Pt in place of one Ni atom 4.3 Å below the Al-terminated NiAl(100) surface was studied in r2SCAN+rVV10 on rescaled rev-vdW-DF2 geometries (remark: the same calculation in rev-vdW-DF2 missed its lab check on pure metals; the clean slab may be magnetic), where its reaction energy for substituting Pt for Ni, consuming solid Pt and forming ferromagnetic solid Ni equals -0.57 eV.
the dissociative attachment process e + WHCl₄ → Cl + WHCl₃⁻ in the gas phase was studied in CCSD(T)//ωB97X-D3(BJ) (remark: not checked against measurements), where its 0 K thermochemical threshold energy equals 0.95 eV.
the gas-phase reaction ZnMe(NEt2) → ZnHMe + EtN=CHMe was studied in transition-state theory on r2SCAN-D4//PBE0-D3(BJ) (remark: not checked against measurements), where its decadic logarithm of k∞ in s⁻¹ at a temperature of 200 °C equals -4.1, its decadic logarithm of k∞ in s⁻¹ at a temperature of 300 °C equals -1.0 and its decadic logarithm of k∞ in s⁻¹ at a temperature of 400 °C equals 1.2.
Within r2SCAN+rVV10 on rescaled rev-vdW-DF2 geometries, Al in place of one N atom in the top plane of the N-terminated ε-TaN(10-11) surface (Al displaced from the lattice site after relaxation) (remark: the same calculation in rev-vdW-DF2 missed its lab check on pure metals; metastable, as the impurity lies lower away from the site) is found to have a substitution energy (Al taken from solid Al, N returned to gaseous NH3 minus 3/2 H2) of 2.17 eV and a ΔE_seg (this site minus the equivalent site at 4.8 Å depth) of -6.35 eV.
A Si dangling bond (backed by three Si, a centre of the Pb family) with added F near the interface of Si(001)/Si₄O₅N₂ interface (0.9 Å on the silicon side of interface no. 1) was studied in HSE06 (remark: one site in one model; the site was built around H, so may be tight; a lower structure may be missing; not checked against measurements), where its dissociation energy for release of a free F atom, defect charge q = 0 in both initial and final states equals 5.12 eV, its E_bind (isolated F atom reference, EF = E_VBM(Si), > 0 if bound) equals 5.12 eV, its Eb vs. free F atom (EF at Si midgap, positive if bound) equals 5.12 eV and its binding energy relative to an isolated F atom with the Fermi level at the Si conduction band minimum (positive = bound) equals 5.07 eV.
The etch step (*O)3Si(OH) + HF(g) + MeOH(g) → (*O)3SiF + CH3OH(g) + H2O(g) (HF replacing OH, with MeOH as the proton's relay) on amorphous SiO₂ with a surface OH concentration of 4.1 × 10¹⁴ cm⁻² (at one SiO₄ unit with initial-state Si–O distances of 1.59, 1.61, 1.64 and 1.65 Å, lateral cell area 1.45 nm²) was studied in HSE06-D3(BJ)//r2SCAN+rVV10 (remark: r2SCAN+rVV10 missed its lab check on barriers; a better way to the gas may need less; one patch of a glass that a learned potential made; one site of one small amorphous model; the surface is metastable, as it has a lower form), where its overall activation energy with desorption included, taken as the largest climb from any state to a later one equals 1.38 eV.
The reaction SiCl2(g) → SiCl2* (addition to dangling bonds; the Si atom bridges the two sites) at two neighbouring atoms of a step's edge (bare C and bare C) on H-covered 4H-SiC(0001) with bilayer steps, apart from the reacting sites (2.62 nm² surface cell) was studied in HSE06-D3(BJ)//r2SCAN+rVV10 (remark: not checked against measurements; one of the step's bonds has already formed; other bonds change too), where its adsorption energy of the reactant before it reacts (negative values mean binding) equals -2.73 eV.
Within PBEsol, interstitial N in diamond cubic Si (Fd-3m) (neutral, 1 unpaired electron) (remark: from a small supercell, whose images affect the defect strongly) is found to have an on-site force constant of N along the softest direction of 3.0 eV/Å², an on-site force constant of N along the intermediate principal axis of 23.2 eV/Å² and a maximum principal value of the onsite force-constant tensor Φii of the nitrogen atom of 31.0 eV/Å².
Within ωB97X-D3(BJ), gaseous InCl2(dmae)⁻ (doublet, anion of: dichloro(2-dimethylaminoethoxo)indium) is found to have a maximum Hirshfeld spin population on a single Cl atom of 0.14 and a Hirshfeld spin population on the 2-dimethylaminoethoxo ligand of 0.11.
Si occupying a single Zr vacancy 4.3 Å below the ZrSi₂(021) surface with Si termination (axes c < a < b) was studied in rev-vdW-DF2, where its Si height above the topmost atoms of the clean surface equals -4.03 angstrom, its off-site displacement of Si equals 0.70 angstrom, its interatomic distance between Si and the closest other Si equals 2.37 angstrom, its net Bader charge of Si equals 0.06 e and its Δr_max (host atoms) equals 0.23 angstrom.
the gas-phase reaction cyclo[CH(CH3)CH2CH2CH2CH2CH2] → cyclo[C(CH3)CH2CH2CH2CH2CH] + H2 was studied in RPBE//PBE0-D3(BJ) (remark: not checked against measurements), where its ΔrH(298 K) equals 87.2 kJ/mol.
Within optB88-vdW//rev-vdW-DF2, SiH₂F* -> SiH₂* + F* on δ-Ni₂Si(100) with Ni termination, in the b < a < c setting (remark: not checked against measurements) is found to have a reaction energy relative to isolated adsorbed species, without coadsorbate interactions of 0.87 eV.
single Pd atom on free-standing ML 1T-PtS₂ with a top-bottom S vacancy pair at the shortest possible separation (relaxed adsorbed position, 46 atoms per periodic cell of the sheet) was studied in r2SCAN+rVV10, where its HOMO level, with the atom-side vacuum level as zero equals -5.95 eV and its E_LUMO vs. vacuum level on the side with the atom equals -4.93 eV.
Within LAK ΔSCF on r2SCAN geometries, an In atom (with a share of the trapped electrons; neighbours O at 2.10, 2.13, 2.35 and 2.41 Å; nearest metal In at 2.89 Å; 2.85 Å from the defect) at interstitial H (charge -1; as a hydroxyl; nearest metals Zn at 2.3 Å, In at 2.5 Å, Ga at 2.6 Å, In at 2.8 Å and In at 3.4 Å) in a-InGaZnO (In:Ga:Zn = 3:2:1) (remark: not checked against measurements; a learned potential made the glass; it may ionize in a larger cell; metals trap two of the electrons, and in HSE06 such forms are almost never as stable as charge +1; without the cell's charged background, about 0.2 eV higher per unit of positive charge) is found to have a XPS chemical shift ΔEb of the In 3d level relative to its mean in the defect-free film of -0.87 eV.
the gas-phase dissociative ionization e⁻ + MeCpH → MeCp + H⁺ + 2 e⁻ (parent molecule: 1-methylcyclopentadiene) was studied in ωB97M-V//ωB97X-D3(BJ), where its 0 K thermochemical threshold energy equals 16.83 eV.
an extra O atom in amorphous Ru50Ta50 (mean over cells, most stable site half filled in equilibrium with ideal triplet O2 gas) was studied in PBEsol on rescaled r2SCAN geometries (remark: not checked against measurements; a learned potential made the glass), where its base-10 logarithm of the gas pressure in bar at 25 °C equals -102.0, its base-10 logarithm of the gas pressure in bar at 100 °C equals -79.6 and its base-10 logarithm of the gas pressure in bar at 400 °C equals -40.0.
A surface Zn atom (bonded to H and 3 O; 1.7 Å below the adsorbate-free surface's top heavy atom) beside intact adsorbed SiHMe3 on bare amorphous InGaZnO₄ substrate (θ = 0.86 nm⁻²) was studied in r2SCAN ΔSCF on r2SCAN+rVV10 geometries (remark: its lab check passed, but had no case like this; one small patch, and a learned potential made the glass; its calibration, in a metal, may not carry over; at best metastable, as a reacted form is lower), where its Zn 2p3/2 core-electron binding energy (CEBE) from the adsorbate-free substrate's vacuum level on a scale anchored to one measured line equals 1027.66 eV.
Within PBE0-D3(BJ)//ωB97X-D3(BJ), the gas-phase dissociative ionization e⁻ + PCl2(NHtBu) → PCl(NHtBu)⁺ + Cl + 2 e⁻ (remark: not checked against measurements) is found to have a 0 K thermochemical threshold energy of 10.07 eV.
Within PBE0-D3(BJ)/SMD//B3LYP-D4, the aqueous cleavage of the Si-O bond of SiF3-OSi(OH)2F (a cluster model of SiO2) by acid hydrolysis with H3O⁺ (3 further explicit waters, etchant at 1 mol/L, associative path) (remark: this method missed its lab check; the change with temperature is unreliable; probably too high, as the hydronium must stay beside the bond) is found to have a log10 of the Eyring rate constant per bond (s⁻¹) at 80 °C and 1 M etchant of 1.0 and a log10 of the Eyring rate constant per bond (s⁻¹) at 160 °C and 1 M etchant of 1.1.
the dissociative attachment process e + CuH₂ → H + CuH⁻ in the gas phase was studied in r2SCAN-D4//ωB97X-D3(BJ) (remark: not checked against measurements; the double hybrid and the other functionals disagree), where its 0 K thermochemical threshold energy equals 1.03 eV.
CCH₂CH₂CCCH₂CHC* dissociation into CCH₂CH₂C* and CCH₂CHC* on Ir(211) was studied in harmonic transition-state theory on rev-vdW-DF2 (remark: this method missed its lab check on barriers), where its log10 of the rate constant of the forward reaction in s⁻¹ at 200 °C equals -1.0, its log10 of the rate constant of the forward reaction in s⁻¹ at 300 °C equals 1.4, its log10 of the rate constant of the forward reaction in s⁻¹ at 400 °C equals 3.2 and its log10 kb (s⁻¹ per site, unit coverages) at 300 °C equals -1.7.
Within transition-state theory on PBE0-D3(BJ), the gas-phase reaction MoCp2H2 + H2 → MoCpH3 + CpH (remark: not checked against measurements; the saddle lies below the separated products; a ground state's spin is unsure; the products need a change of spin; oxidative addition wasn't searched) is found to have a common logarithm of the pseudo-unimolecular rate constant in s⁻¹ at 200 °C with the co-reactant at 100 Pa of -22.7, a common logarithm of the pseudo-unimolecular rate constant in s⁻¹ at 300 °C with the co-reactant at 100 Pa of -16.6 and a common logarithm of the pseudo-unimolecular rate constant in s⁻¹ at 400 °C with the co-reactant at 100 Pa of -12.4.
Within HSE06 + Boltzmann transport with a constant mean free path, Ni₃N (nickel nitride) (P6₃22) (structure optimized with r2SCAN) (remark: the same calculation in r2SCAN missed its lab check; so anisotropic that a polycrystal's value can lie far from the mean) is found to have an apparent carrier density 1/(e·abs(⟨RH⟩)) at 295 K of 1.98 ×10²² cm⁻³ and a μ_Hall/ℓ (T = 295 K, MFP ℓ in nm) of 2.18 cm² V⁻¹ s⁻¹.
The nitrogen interstitial in NiAl₃ (Pnma) was studied in r2SCAN + defect scattering theory (remark: not checked against measurements), where its average residual resistivity per at.% over crystal directions, dilute limit equals 28.6 μΩ cm per at.%, its dilute-limit defect resistivity per at.% for current along a equals 29.6 μΩ cm per at.%, its Δρ0,b/c in the dilute limit equals 24.5 μΩ cm per at.% and its out-of-plane (c-axis) residual resistivity per at.%, dilute limit equals 31.7 μΩ cm per at.%.
Si-substituted rutile TiO₂ (1 Si_Ti per 8-f.u. cell) (coherent (110) epilayer on IrO₂ substrate, SG Cm, ideal rutile crystal axes (a ≤ b)) was studied in LDA (remark: not checked against measurements; for one orientation of the dopants; the cell is polar, so this may be a frozen ferroelectric's response; undoped rutile TiO2 comes out much too soft; includes local shifts around the defects), where its ionic polarisation (point-charge model, formal valences) equals 48.3 μC/cm².
Within r2SCAN-D4//ωB97X-D3(BJ), the gas-phase dissociative electron attachment e⁻ + ZnMe(iBu) → Zn(iBu)⁻ + CH3 (remark: not checked against measurements) is found to have a 0 K thermochemical threshold energy of 2.19 eV.
Within ωB97X-D3(BJ), gaseous HfCp2(OH)2⁺ (doublet, cation of: bis(cyclopentadienyl)dihydroxohafnium) is found to have an angle O-Hf-O of 102 deg.
one Sb atom on free-standing monolayer h-BN with a V_B + 3 O complex (single B vacancy, 3 rim atoms replaced by O) (relaxed adsorbed position, 71 atoms per periodic cell of the sheet) was studied in HSE06+rVV10 on r2SCAN+rVV10 geometries, where its HOMO level, with the atom-side vacuum level as zero equals -5.74 eV and its E_LUMO vs. vacuum level on the side with the atom equals -2.91 eV.
Within r2SCAN+rVV10, the band of the symmetric C-H stretch of CH3 bonded to O (one mode per cell) at the reacting site after the step O-H* + Hf(MeCp)2Me(OMe) → O-Hf(MeCp)2(OMe)* + CH4 on hydroxylated α-Al2O3(0001), with 15.3 bridging OH per nm² (1.4 nm² cell) (remark: not checked against measurements; the product may have lower forms) is found to have an integrated IR absorption intensity per cell, polarised along the surface normal of 0.1 km/mol.
Within r2SCAN molecular dynamics, the N primary knock-on atom (PKA) in Si₃N₄ (silicon nitride) (β phase of Si₃N₄, site on a 3-fold axis coordinated by 3 Si, 182 atoms, T = 0 K, one 17.2 eV recoil event directed about 3° from [0001] and at 87° to a bond vector from the site, aimed 0.1 Å wide of the N atom 2.9 Å ahead) is found to have a PKA displacement magnitude Δr(t = 26.35 fs) of 2.06 angstrom, a PKA displacement magnitude Δr(t = 38.47 fs) of 2.09 angstrom, a PKA displacement magnitude Δr(t = 57.77 fs) of 2.65 angstrom, a PKA displacement magnitude Δr(t = 88.42 fs) of 2.86 angstrom, a PKA displacement magnitude Δr(t = 131.01 fs) of 2.54 angstrom and a PKA displacement magnitude Δr(t = 195.22 fs) of 2.42 angstrom.
P at the Σ5 (210)[001] symmetric tilt grain boundary in fcc Cu (substitutional (Cu replaced), solute loading 1.17 atoms per nm²) was studied in r2SCAN, where its nearest-neighbor P-Cu distance (shortest) equals 2.21 angstrom, its Bader charge of the P solute equals -0.61 e and its grain boundary expansion relative to the clean boundary, measured along the boundary normal equals -0.01 angstrom.
Si in place of one Mo atom 2.1 Å below the Mo(110) surface was studied in rev-vdW-DF2, where its Si height above the topmost atoms of the clean surface equals -2.16 angstrom, its off-site displacement of Si equals 0.04 angstrom, its shortest d(Si–Mo) equals 2.67 angstrom, its net Bader charge of Si equals -0.35 e and its Δr_max (host atoms) equals 0.09 angstrom.